Computed values

When the Cl_Sc defect 2.6 Å beneath the Al/Sc-terminated (111) surface of Al3Sc (Cl shifts off the site during geometry optimization) is calculated with RPBE on rescaled rev-vdW-DF2 geometries (remark: the same calculation in rev-vdW-DF2 missed its lab check on pure metals), the Cl-for-Sc substitutional energy with μ(Cl) = E(HCl, gas) − ½E(H2, gas) and μ(Sc) = E(solid Sc) per atom is 3.43 eV and the energy of segregation from the corresponding site 4.9 Å deep to this site (negative if favorable) is -1.11 eV.
We ran r2SCAN+rVV10 on rescaled rev-vdW-DF2 geometries on a single ruthenium atom substituted into the molybdenum lattice 4.6 Å beneath the (100) face (remark: the same calculation in rev-vdW-DF2 missed its lab check on pure metals) and found that its substitution energy E_sub (Ru on the Mo site, elemental solid reference states) is 0.41 eV.
We ran r2SCAN+rVV10 on rescaled rev-vdW-DF2 geometries on a single nitrogen atom substituted into the niobium lattice 4.6 Å beneath the (110) face (N shifts off the site during geometry optimization) (remark: the same calculation in rev-vdW-DF2 missed its lab check on pure metals) and found that its E_form(N_Nb) with respect to NH3(g) − 3/2 H2(g) and solid Nb is 0.70 eV.
We ran rev-vdW-DF2 on tungsten replacing one host atom in the outermost plane of the iridium (100) surface (remark: this method missed its lab check on pure metals; the real surface reconstructs, unlike this one) and found that its substitution energy E_sub (W on the Ir site, elemental solid reference states) is -0.29 eV and its energy of segregation from the corresponding site 3.8 Å deep to this site (negative if favorable) is 0.66 eV.
When stepped Rh(211) with one Rh atom at a depth of 4.5 Å replaced by C (C shifts off the site during geometry optimization) is calculated with RPBE on rescaled rev-vdW-DF2 geometries (remark: the same calculation in rev-vdW-DF2 missed its lab check on pure metals), the ΔE_f(C_Rh) vs. CH4(g) − 2 H2(g) and solid Rh is 3.56 eV.
We ran rev-vdW-DF2 on Mo in place of one Si atom 4.6 Å below the Si-terminated NiSi2(111) surface (Mo relaxes off the site) (remark: this method missed its lab check on pure metals) and found that its substitution energy E_sub (Mo on the Si site, elemental solid reference states) is 0.83 eV.
When substitutional F at the Al site 2.1 Å below the Al/Co-terminated CoAl(110) surface (F shifts off the site during geometry optimization) is calculated with rev-vdW-DF2 (remark: this method missed its lab check on pure metals; magnetic, but relaxed without spin), the F-for-Al substitutional energy with μ(F) = E(HF, gas) − ½E(H2, gas) and μ(Al) = E(solid Al) per atom is 4.76 eV and the energy of segregation from the corresponding site 4.1 Å deep to this site (negative if favorable) is -0.52 eV.
When iodine replacing one host atom in the outermost plane of the platinum (111) surface (I shifts off the site during geometry optimization) is calculated with RPBE on rescaled rev-vdW-DF2 geometries (remark: the same calculation in rev-vdW-DF2 missed its lab check on pure metals), the I-for-Pt substitutional energy with μ(I) = E(HI, gas) − ½E(H2, gas) and μ(Pt) = E(solid Pt) per atom is -0.45 eV and the energy of segregation from the corresponding site 4.6 Å deep to this site (negative if favorable) is -3.03 eV.
We ran rev-vdW-DF2 on a single boron atom substituted into the tungsten lattice 4.6 Å beneath the (100) face (B shifts off the site during geometry optimization) (remark: this method missed its lab check on pure metals) and found that its E_form(B_W) with respect to BH3(g) − 3/2 H2(g) and solid W is 1.91 eV.
When Si in place of one Cu atom in the top plane of the Cu(100) surface is calculated with BEEF-vdW on rescaled rev-vdW-DF2 geometries (remark: the same calculation in rev-vdW-DF2 missed its lab check on pure metals), the substitution energy E_sub (Si on the Cu site, elemental solid reference states) is -0.23 eV and the energy of segregation from the corresponding site 5.4 Å deep to this site (negative if favorable) is -0.03 eV.
When W in place of one Al atom 2.8 Å below the Al-terminated RuAl(100) surface is calculated with RPBE on rescaled rev-vdW-DF2 geometries (remark: the same calculation in rev-vdW-DF2 missed its lab check on pure metals), the substitution energy E_sub (W on the Al site, elemental solid reference states) is 0.58 eV and the energy of segregation from the corresponding site 5.8 Å deep to this site (negative if favorable) is 0.29 eV.
When a single Ge-for-Si substitution in the top atomic layer of the Si-terminated (112) facet of tetragonal-phase MoSi2 is calculated with r2SCAN+rVV10 on rescaled rev-vdW-DF2 geometries (remark: the same calculation in rev-vdW-DF2 missed its lab check on pure metals), the substitution energy E_sub (Ge on the Si site, elemental solid reference states) is -0.10 eV and the energy of segregation from the corresponding site 4.4 Å deep to this site (negative if favorable) is -0.70 eV.
When Mg in place of one Si atom 4.4 Å below the Si-terminated tetragonal WSi2(112) surface is calculated with BEEF-vdW on rescaled rev-vdW-DF2 geometries (remark: the same calculation in rev-vdW-DF2 missed its lab check on pure metals), the substitution energy E_sub (Mg on the Si site, elemental solid reference states) is 1.53 eV.
We ran BEEF-vdW on rescaled rev-vdW-DF2 geometries on Ti in place of one Si atom 3.1 Å below the Ni-terminated δ-Ni2Si(100) surface (axes b < a < c) (remark: the same calculation in rev-vdW-DF2 missed its lab check on pure metals; the clean slab may be magnetic) and found that its substitution energy E_sub (Ti on the Si site, elemental solid reference states) is 0.62 eV.
We ran r2SCAN+rVV10 on rescaled rev-vdW-DF2 geometries on Ni in place of one Co atom 3.0 Å below the Co/Si-terminated CoSi(100) surface (remark: the same calculation in rev-vdW-DF2 missed its lab check on pure metals; the slab may have a lower magnetic state; the clean slab may be magnetic) and found that its substitution energy (Ni taken from ferromagnetic solid Ni, Co returned to ferromagnetic solid Co) is -0.14 eV.
We ran BEEF-vdW on rescaled rev-vdW-DF2 geometries on Al-terminated Al3Ti(110) with one Ti atom 1.3 Å below the surface replaced by Ga (Ga shifts off the site during geometry optimization) (remark: the same calculation in rev-vdW-DF2 missed its lab check on pure metals) and found that its E_form(Ga_Ti) with respect to GaH3(g) − 3/2 H2(g) and solid Ti is 0.34 eV and its energy of segregation from the corresponding site 4.0 Å deep to this site (negative if favorable) is -0.15 eV.
We ran BEEF-vdW on rescaled rev-vdW-DF2 geometries on the H_Si defect 0.3 Å beneath the Ni/Si-terminated (111) surface of NiSi (axes b < a < c, H sits at the side of the vacancy, whose formation is included) (remark: the same calculation in rev-vdW-DF2 missed its lab check on pure metals) and found that its substitution energy (H taken from gaseous ½ H2, Si returned to solid Si) is 0.92 eV and its energy of segregation from the corresponding site 4.9 Å deep to this site (negative if favorable) is -0.75 eV.
We ran RPBE on rescaled rev-vdW-DF2 geometries on the γ-TiAl(110) slab with one Br-for-Al substitution 2.7 Å from its Al-terminated surface (Miller indices refer to the four-atom cell) (remark: the same calculation in rev-vdW-DF2 missed its lab check on pure metals) and found that its Br-for-Al substitutional energy with μ(Br) = E(HBr, gas) − ½E(H2, gas) and μ(Al) = E(solid Al) per atom is 3.05 eV and its energy of segregation from the corresponding site 5.5 Å deep to this site (negative if favorable) is -0.06 eV.
When Mg in place of one Rh atom 0.5 Å below the Si-terminated MnP-type RhSi(011) surface (axes b < a < c, Mg relaxes off the site) is calculated with BEEF-vdW on rescaled rev-vdW-DF2 geometries (remark: the same calculation in rev-vdW-DF2 missed its lab check on pure metals), the substitution energy E_sub (Mg on the Rh site, elemental solid reference states) is 1.29 eV and the energy of segregation from the corresponding site 3.3 Å deep to this site (negative if favorable) is -0.46 eV.
When Si-terminated Mo3Si(110) with one Mo atom 1.5 Å below the surface replaced by Br (Br shifts off the site during geometry optimization) is calculated with rev-vdW-DF2 (remark: this method missed its lab check on pure metals; metastable, as the impurity lies lower away from the site), the Br-for-Mo substitutional energy with μ(Br) = E(HBr, gas) − ½E(H2, gas) and μ(Mo) = E(solid Mo) per atom is 1.79 eV and the energy of segregation from the corresponding site 4.1 Å deep to this site (negative if favorable) is -2.70 eV.
When Mo in place of one Si atom in the top plane of the Si-terminated CoSi2(111) surface (Mo relaxes off the site) is calculated with RPBE on rescaled rev-vdW-DF2 geometries (remark: the same calculation in rev-vdW-DF2 missed its lab check on pure metals; the thin clean slab is slightly more stable with its upper planes slid), the substitution energy E_sub (Mo on the Si site, elemental solid reference states) is 0.69 eV and the energy of segregation from the corresponding site 6.1 Å deep to this site (negative if favorable) is 0.21 eV.
When O_Si in IrSi(011) (Si termination, depth 1.5 Å) (indexed with b < a < c, O off-site after relaxation) is calculated with rev-vdW-DF2 (remark: this method missed its lab check on pure metals; metastable, as the impurity lies lower away from the site), the energy to replace one silicon atom with oxygen, using gaseous H2O minus H2 as the source and solid silicon as the sink is 3.47 eV and the energy of segregation from the corresponding site 4.5 Å deep to this site (negative if favorable) is -1.28 eV.
When the Hf_Ir defect 4.4 Å beneath the Al/Ir-terminated (110) surface of IrAl is calculated with RPBE on rescaled rev-vdW-DF2 geometries (remark: the same calculation in rev-vdW-DF2 missed its lab check on pure metals), the substitution energy E_sub (Hf on the Ir site, elemental solid reference states) is 1.95 eV.
When silicon replacing one host atom in the outermost plane of the ruthenium (0001) surface is calculated with rev-vdW-DF2 (remark: this method missed its lab check on pure metals), the substitution energy E_sub (Si on the Ru site, elemental solid reference states) is -1.58 eV and the energy of segregation from the corresponding site 4.2 Å deep to this site (negative if favorable) is -1.31 eV.